Computed values

formula; symmetry; system; method; remark; result; experimental value
hexagonal ordered Ge1.5Si1.5N4; P-6; Sn substitutional on Si, 1 in 6; DFT-r2SCAN; -; "lattice constant a 7.927 Å; lattice constant c 3.039 Å; average of the 4 shortest interatomic distances from the doping site 1.984 Å; change in average atomic volume 4.226 %"; -
(100) tetragonal C3Nb2Ta surface; P4/nmm; 9.4 Å film; DFT-PBEsol; -; surface formation energy 3.42 J/m^2; -
monoclinic AsLi2S3SeTl; Cm; -; MS-PBEl; -; CBM effective mass 0.94 m_0; -
orthorhombic copper zinc silicon sulfide; Pmn21; Fe substitutional on Cu, 1 in 8; DD-PBE0; -; "calculated largest energy gap near the Fermi level 1.617 eV; calculated occupied-unoccupied gap 1.617 eV; net spin magnetisation per cell 3 μ_B; maximum site-projected spin moment 2.640 μ_B"; undoped Cu2ZnSiS4 (orthorhombic, wurtzite-derived, Pmn21): band gap = 3.25 eV
(110) tetragonal Pd4Sc5Zn surface; P4/mmm; 4.6 Å film; DFT-HSE06; -; average DOS within approximately ±0.2 eV of the Fermi level 0.572 states/eV per atom; -
rhombohedral ordered Sn0.2Ge0.2Si0.6; R-3m; Mg substitutional on Sn, 1 in 6; DFT (LDA); doubtful: it includes the strain energy of another functional's geometry; ΔE_sub 1.38 eV; -
(100) tetragonal Al4Ca surface; I4/mmm; 6.4 Å film; DFT-HSE06; -; average DOS within approximately ±0.2 eV of the Fermi level 0.420 states/eV per atom; -
(001) rock-salt chromium nitride surface; -; 6.1 Å film; TM; not the ground state; "average DOS within approximately ±0.2 eV of the Fermi level 0.958 states/eV per atom; spin polarisation near the Fermi level 74.84 %; maximum site-projected spin moment 2.682 μ_B"; -
trigonal Al2HfN6Ti7; P3m1; C substitutional on N (site 2 of 6), 16.7% C; DFT-r2SCAN; -; calculated occupied-unoccupied gap 0.000 eV; -
Sr2Pb2Sb2O; I4mm; -; SevenNet-0 (machine-learned potential); -; enthalpy of formation -0.95 eV/atom; -
hexagonal MnMoP2; P63/mmc; neutral Mo vacancy defect, 32-atom cell, from the pure elements; PET-OMat-S (machine-learned potential); -; defect formation enthalpy ΔHf 2.58 eV; -
trigonal BiCo2F9; P321; Cl substitutional on F (next to 1 Co), 1 in 27; optPBE-vdW; not the ground state; "average DOS within approximately ±0.4 eV of the Fermi level 0.611 states/eV per atom; spin polarisation near the Fermi level -52.61 %; net spin magnetisation per cell 22.9 μ_B; maximum site-projected spin moment 3.037 μ_B"; -
RbTl3Ta2S2Br10; Pmm2; -; DFT-PBEsol; -; CBM effective mass 0.91 m_0; -
tetragonal Fe2MnNi7Pd2; P-4m2; Pt substitutional on Pd, 1 in 8; DFT-PBEsol; -; ΔE_sub -0.46 eV; -
monoclinic Br3CaTl; P21/m; 2D sheet, 2 layers; rVV10; -; CBM effective mass 0.77 m_0; -
Sn2PtS6; C2/m; sheet, 1 layer; rVV10; -; ionization potential (IP) 6.49 eV; -
Ba4O3; P-43m; P substituting for O, 1 in 12; r2SCAN+D4; -; "net spin magnetisation per cell 1 μ_B; maximum site-projected spin moment 0.022 μ_B"; -
Ta3V2Mo3; Immm; -; DFT-HSE06; -; average DOS within approximately ±0.2 eV of the Fermi level 0.640 states/eV per atom; -
cubic barium disilicide; P4332; Zr substitutional on Ba, 1 in 8; DFT-PBEsol; doubtful; ΔE_sub 1.86 eV; -
monoclinic CdMg3Te6Zn2; Cm; neutral Mg vacancy defect (site 1 of 3), 36-atom cell, from the pure elements; DFT-HSE06; doubtful: it includes the strain energy of another functional's geometry; defect formation enthalpy ΔHf 4.67 eV; -
monoclinic Ag5Zr; C2/m; Au substitutional on Ag (next to 12 Ag), 1 in 30; DFT-PBEsol; -; average DOS within approximately ±0.4 eV of the Fermi level 0.439 states/eV per atom; -
monoclinic Al6AsSb5; Cm; neutral antisite As on the Sb sublattice (site 5 of 5), 48-atom cell, from the pure elements; DFT-HSE06; -; defect formation enthalpy ΔHf -0.49 eV; -
monoclinic Ge3Pd2Si3Sr2; C2; -; MS-PBEl; -; average DOS within approximately ±0.4 eV of the Fermi level 0.335 states/eV per atom; -
tetragonal CuGa5Ti4; P4/m; -; PET-OMAD-S (machine-learned potential); -; frequency of the lowest Γ-point optical mode (negative values denote imaginary frequencies) 85.41 cm⁻¹; -
tetragonal AuNbZr2; P4/mmm; -; r2SCAN+SOC; -; enthalpy of formation -0.32 eV/atom; -
MnFe5Pd2; Cmmm; Co substituting for Pd, 1 in 8; DFT-PBEsol; -; "average DOS within approximately ±0.4 eV of the Fermi level 0.943 states/eV per atom; spin polarisation near the Fermi level -28.25 %; net spin magnetisation per cell 71.16 μ_B; maximum site-projected spin moment 3.332 μ_B"; -
tetragonal NbRu3Si2; P4/mmm; Ta substitutional on Nb, 1 in 4; HSE12s; -; average DOS within approximately ±0.4 eV of the Fermi level 0.384 states/eV per atom; -
triclinic bismuth tetratitanate; P-1; P substitutional on O (site 5 of 6), 1 in 22; DFT (LDA); -; "net spin magnetisation per cell 1 μ_B; maximum site-projected spin moment 0.343 μ_B"; -
triclinic Al5Ga6InO18; P1; -; DFT-r2SCAN; -; "ρ_calc 3.995 g/cm^3; average nearest-neighbour interatomic distance 1.824 Å; lattice constant a 5.660 Å; unit-cell parameter b 5.671 Å; lattice constant c 14.25 Å; mean separation ⟨d⟩ between indium and its 5 closest neighbors 2.116 Å"; -
trigonal Ag2AlY3; P-3m1; neutral antisite Al on the Y sublattice (next to 5 Ag, 3 Al and 6 Y), 36-atom cell, from the pure elements; DFT-HSE06; doubtful: it includes the strain energy of another functional's geometry; defect formation enthalpy ΔHf 0.71 eV; -
(001) monoclinic Cu2HfSSe2 surface; C2/m; 6.6 Å film; r2SCAN+D3(BJ); -; calculated min. direct gap 0.805 eV; -
tetragonal Ir6TaZr; P4/mmm; neutral Ta vacancy defect, 32-atom cell, from the pure elements; r2SCAN+SOC; doubtful: it includes the strain energy of another functional's geometry; defect formation enthalpy ΔHf 5.86 eV; -